Computed values

Task: estimate the optB88-vdW//rev-vdW-DF2 result for CCHCHC adsorbed on the Ir(111) surface precovered with 3.9 × 10^14 O atoms/cm² (periodic surface cell of 1.03 square nanometres) (remark: the same calculation in rev-vdW-DF2 missed its lab check on clean surfaces).
Answer: formation energy relative to CH₄(g) and H₂(g) 4.44 eV and change in adsorption energy relative to the clean surface (positive = weaker binding) 0.45 eV

Task: estimate the transition-state theory on rev-vdW-DF2//r2SCAN+rVV10 result for tricarbonyl(trimethylenemethane)ruthenium adsorbed on a full inhibitor layer of (dimethylamino)trimethylsilane (bound by SiMe3(NMe2) + H* → SiC3H9* + C2H7N; 3.4 per nm²), less one molecule per cell, on amorphous TiO2 with 4.1 OH per nm² (1.46 nm² cell, gas at 10 Pa) (remark: not checked against measurements; one patch of a glass that a learned potential made; with estimated vibrations).
Answer: log10 θeq of the intact molecule at 250 °C, neglecting reactions -9.5

Task: estimate the ωB97M-V//ωB97X-D3(BJ) result for the gas-phase dissociative electron attachment e⁻ + HfCl2(NMe2) → HfCl(NMe2) + Cl⁻ (remark: not checked against measurements; the spin-orbit correction may lower a closed shell slightly too much).
Answer: thermochemical onset at 0 K 1.58 eV

Q: What does transition-state theory on r2SCAN+rVV10 give for the reaction HfCl4 → HfCl3* + Cl* at a full inhibitor layer of methanethiol (bound by MeSH → CH3S* + ½ H2; 6.3 per nm²), less one molecule per cell, on bare Ru(0001) (1.57 nm² cell, gas at 10 Pa) (remark: not checked against measurements; an unconfirmed saddle; the inhibitors move aside, over an unknown barrier; with estimated vibrations)?
A: The activation energy for reaction out of the adsorbed state from the Arrhenius equation at 250 °C is 0.33 eV, the log10 of the prefactor of the reaction from the adsorbed state in s⁻¹ at 250 °C is 13.1, the log10 of the forward rate constant from the adsorbed state (s⁻¹) at 250 °C is 9.9, the log10 of the backward rate constant (s⁻¹) at 250 °C is 11.0 and the log10 of the gross forward rate per site in s⁻¹ at 250 °C, not corrected for the reverse reaction is 4.1.

Task: estimate the HSE06-D3(BJ)//r2SCAN+rVV10 result for the reaction SiCl4(g) → SiCl3* + Cl* (dissociative adsorption) at two neighbouring atoms of a step's edge (bare Si and bare Si) on Si(001)-(2×1):H surface with SB steps of the nonrebonded type, bare only at the reaction site (4.73 nm² simulation cell) (remark: r2SCAN+rVV10 missed its lab check on barriers; a spin crossing wasn't calculated).
Answer: surface reaction barrier from the adsorbed reactant, E_act 0.82 eV, energy of the transition state above the separated reactants 0.28 eV, reverse reaction barrier 2.77 eV and effective energy barrier (largest climb from any state to any later state on the path) 0.82 eV

Q: What does ωB97M-V/SMD//B3LYP-D4 give for the aqueous oxidation of the Ge-H bond of GeH2(SiH3)-H (a cluster model of SiGe) by HO2⁻ (3 further explicit waters, etchant at 1 mol/L, one-step oxidation) (remark: this method missed its lab check; probably too high, as this functional overestimates saddles with a long O-O bond)?
A: The electronic energy of the transition state relative to the separated reactants (Ge-O forms, H-O forms, Ge-H breaks and O-O breaks) is 98.1 kJ/mol.

Q: What does transition-state theory on ωB97M-V//r2SCAN+rVV10 give for (cyclopentadienyl)tris(dimethylamido)hafnium adsorbed on a full inhibitor layer of 3-hexyne (bound by hexyne + H* → C6H11*; 2.5 per nm²), less one molecule per cell, on a-HfO₂ (6.7 OH/nm²) (1.19 nm² supercell, gas pressure 10 Pa) (remark: not checked against measurements; one patch of a glass that a learned potential made; with estimated vibrations)?
A: The log10 θeq of the intact molecule at 250 °C, neglecting reactions is -4.3.

Q: What does CCSD(T)//ωB97X-D3(BJ) give for the gas-phase dissociative ionization e⁻ + MgCpBr → MgBr⁺ + Cp + 2 e⁻ (remark: not checked against measurements)?
A: The thermochemical onset at 0 K is 11.27 eV.